Simulation summary

Q: What does DFT-r2SCAN give for the oxygen–carbon complex (O_{i}–C_{i}) in 4H-SiC in P6_3mc (4H polytype, charge 0, C1 symmetry, atom: the defect's O, with 1 C and 2 Si as neighbours)?
A: The on-site force constant along the stiffest axis (all other atoms fixed) is 51.8 eV/Å², the intermediate principal value of the onsite force-constant tensor Φ_ii (all other atoms clamped) is 26.8 eV/Å² and the lowest eigenvalue of the single-atom Hessian (all other atoms frozen) is 5.69 eV/Å².

Task: estimate the DFT-r2SCAN result for the phosphorus–nitrogen complex (P_{Si}–N_{O}) in quartz (SiO2) in P3_221 (charge +1, C1 symmetry, atom: the defect's P, with 3 O and 1 N as neighbours).
Answer: on-site force constant along the stiffest axis (all other atoms fixed) 64.7 eV/Å², intermediate principal value of the onsite force-constant tensor Φ_ii (all other atoms clamped) 60.7 eV/Å² and lowest eigenvalue of the single-atom Hessian (all other atoms frozen) 53.9 eV/Å²

Task: estimate the DFT-r2SCAN result for the nitrogen–indium complex (N_{O}–In_{Hf}) in monoclinic HfO2 in P2_1/c (charge +4, at a 3-fold site of O, C1 symmetry, atom: the defect's N, with 2 O and 2 Hf as neighbours) (remark: the structure may be metastable in r2SCAN).
Answer: on-site force constant along the stiffest axis (all other atoms fixed) 57.2 eV/Å², intermediate principal value of the onsite force-constant tensor Φ_ii (all other atoms clamped) 47.8 eV/Å² and lowest eigenvalue of the single-atom Hessian (all other atoms frozen) 11.0 eV/Å²

Q: What does DFT-r2SCAN give for the copper–boron complex (Cu_{i}–B_{Si}) in Si (charge 0, C3v symmetry, atom: the defect's B, with 4 Si and 1 Cu as neighbours) (remark: further local modes may be missing)?
A: The on-site force constant along the stiffest axis (all other atoms fixed) is 17.9 eV/Å², the intermediate principal value of the onsite force-constant tensor Φ_ii (all other atoms clamped) is 8.30 eV/Å² and the lowest eigenvalue of the single-atom Hessian (all other atoms frozen) is 8.23 eV/Å².